Compound  Symmetry  Theory  Bulk modulus [GPa]
monoclinic GaBiO₄  P2/c  DFT (r2SCAN)  174